Simulation summary

compound, symmetry, method, result
PaSc₂Rb₂S₆, C2/m, r2SCAN+rVV10, nearest neighbours (Sc–S) 2.61 Å; nearest neighbours (Pa–S) 2.72 Å; nearest neighbours (Rb–S) 3.27 Å
ordered Ba₀.₄Ca₀.₆AlSi, P-6m2, r2SCAN, wavelength (dip in reflectance) 720 nm; reflectance (dip in reflectance) 35 %
RhZrLiGe, F-43m, r2SCAN, energy above hull 0.0 meV/atom; cohesive energy 4.96 eV/atom; density 7.54 g/cm³
Ca8Al2Ge, Immm, r2SCAN, magnetisation 0.052 T; spin polarisation at Fermi level 28 %
NiEuGe, P2₁/c, r2SCAN+U, mean spins with what they induce (Eu) 7.03 μB
SnCdSbP, I2₁2₁2₁, r2SCAN+rVV10, nearest neighbours (Sn–P) 2.57 Å; nearest neighbours (Cd–P) 2.60 Å; nearest neighbours (Sn–Sb) 2.78 Å
NbWIrPt, Pmmm, r2SCAN, bulk modulus 302 GPa
Sr2CuZn5, Cmcm, r2SCAN, mean Bader charge (Sr) 1.34 e; mean Bader charge (Cu) -0.76 e; mean Bader charge (Zn) -0.38 e
ordered Ba₀.₂Ca₀.₈Se, C2/m, r2SCAN+rVV10, distance to the next valence band 0.00 eV
AgCeSrSe₃, Cmcm, r2SCAN+rVV10, nearest neighbours (Ag–Se) 2.62 Å; nearest neighbours (Ce–Se) 3.00 Å; nearest neighbours (Sr–Se) 3.10 Å
KAsF₆, R-3m, r2SCAN, energy above hull 0.0 meV/atom; cohesive energy 3.77 eV/atom; density 3.37 g/cm³
Zn₃PdSc, Pm-3m, r2SCAN, elastic constant (C11) 137 GPa; elastic constant (C12) 92.3 GPa; elastic constant (C44) 74.6 GPa
CuPt₄Y₂Si₃, P-4m2, r2SCAN, states at the Fermi level per eV per atom of its element (Y 4d) 0.57; states at the Fermi level per eV per atom of its element (Pt 5d) 0.32; states at the Fermi level per eV per atom of its element (Cu 3d) 0.12; states at the Fermi level per eV per atom of its element (Si 3p) 0.32
AuPt₄Ca, F-43m, r2SCAN, field gradient Vzz (Ca) 0.00 ×10²¹ V/m²
HoSrCsCl₆, P312, r2SCAN+rVV10 shifted to the HSE06 gap, refractive index at long wavelengths 1.60; electronic permittivity 2.55; refractive index at 589 nm 1.62; birefringence at long wavelengths 0.009; birefringence at 589 nm 0.009; Abbe number 45
Mg₂SiSe₄, I-42m, r2SCAN+SOC, valence spin splitting 55 meV; conduction spin splitting 0.00 meV
Cu2Mn(PO4)2, P1, r2SCAN+U, volume 11.4 Å³ per atom
Ag2TiF6, P42/mnm, r2SCAN shifted to the HSE06 gap, onset of direct absorption at 1 per μm 4.23 eV; calculated onset above band gap 0.01 eV; onset of direct absorption at 10 per μm 4.37 eV; direct absorption at 589 nm 0.00 per μm; efficiency of an ideal solar cell 0.5 μm thick by direct absorption 0.0 %
NiZr₃, Pnma, r2SCAN, states at the Fermi level per eV per atom of its element (Zr 4d) 0.77; states at the Fermi level per eV per atom of its element (Ni 3d) 0.30
Bi₂Ba₃O, Pbam, r2SCAN+rVV10, electron mass (along b) 0.28 m_e; electron mass (along a) 1.1 m_e; electron mass (along c) 1.1 m_e
Be₂RbF₅, C2, r2SCAN, field gradient Vzz (Rb) 4.67 ×10²¹ V/m²; field gradient's asymmetry (Rb) 0.11; quadrupole coupling size (Rb) 15.1 MHz; highest NQR line (Rb) 7.55 MHz; field gradient Vzz (Be) -0.36 ×10²¹ V/m²; field gradient's asymmetry (Be) 0.12
Rb2Nd2PaSe6, C2/m, r2SCAN+rVV10, volume 34.5 Å³ per atom
Ta₂TiGe₂, P4/mbm, r2SCAN, absorption of a small sphere in water (400 to 700 nm) 14 μm²/μm³; absorption of a small sphere in water (700 to 1350 nm) 4.3 μm²/μm³
SnPtTe, P2₁3, r2SCAN, bulk over shear modulus 1.75; longitudinal sound speed 4.24 km/s; transverse sound speed 2.41 km/s; mean sound speed 2.68 km/s; Debye temperature 279 K; minimum lattice thermal conductivity 0.62 W/(m K)
pyrochlore Ir₂Y₂O₇, -, r2SCAN, states at the Fermi level per eV per atom of its element (Y 4d) 0.034; states at the Fermi level per eV per atom of its element (Ir 5d) 0.90; states at the Fermi level per eV per atom of its element (O 2p) 0.11
TiZrSe₃, C2/m, r2SCAN, volume 22.3 Å³ per atom
InAuPdNi, F-43m, r2SCAN, absorption of a small sphere in water (400 to 700 nm) 23 μm²/μm³; absorption of a small sphere in water (700 to 1350 nm) 6.6 μm²/μm³
CuIr₅Ti₄, P4/mmm, r2SCAN, states at the Fermi level per eV per atom of its element (Ti 3d) 0.75; states at the Fermi level per eV per atom of its element (Ir 5d) 0.61; states at the Fermi level per eV per atom of its element (Cu 3d) 0.059
ZnIrMgSi, P6₃mc, r2SCAN, states at the Fermi level 0.17 per eV per atom
Al₄Ga₃MgBa₂, P-4m2, r2SCAN, nearest neighbours (Ga–Al) 2.65 Å; nearest neighbours (Mg–Al) 2.76 Å; nearest neighbours (Ba–Ga) 3.47 Å
Pd₂Sr₃As₄, C2/m, r2SCAN, formation energy -1.05 eV per atom
LaNiAuGe2, I-4m2, r2SCAN, permittivity at 633 nm (ε1) 4.4; permittivity at 633 nm (ε2) 15